| formula | case | functional | remark | segregation energy from the film's middle (negative if favorable) [eV per Si] |
|---|---|---|---|---|
| free-standing (001) slab of monoclinic (P21/c) HfO2 with 6 cation layers | 2×1 cell, bare, doped with 1 Si for Hf per 53 Å² cell, dopants in the second cation layer | r²SCAN on r²SCAN+rVV10 geometries | the same calculation in r2SCAN+rVV10 missed its lab check | -0.452 |